First-principles data

Compound & Case & Functional & Remark & O K-edge XAS peak cross-section (1st of 3 peaks) [Mb] & O K-edge XANES peak height (absolute cross section, 2nd of 3 peaks) [Mb] & O K-edge XANES intensity at the top of peak 3 of 3 (as a cross section) [Mb] \\
\hline
melt-quenched amorphous InGaZnO$_4$ (quench rate 3 K/ps) & O atom (of a hydroxyl; neighbours Zn at 1.97 Å (which has 4 O), Zn at 1.99 Å (5 O); H at 0.972 Å; 0.97 Å from the defect) at interstitial H (charge +1; as a hydroxyl; nearest metals Zn at 2.4 Å, Zn at 2.5 Å, In at 2.7 Å, Ga at 2.7 Å and Zn at 2.8 Å), spectral broadening 1 eV, measured ZnO peak used as the energy calibration standard & r²SCAN with a full core hole & not checked against measurements; a learned potential made the glass; includes a lasting rearrangement of the glass & 1.43 & 0.58 & 0.50 \\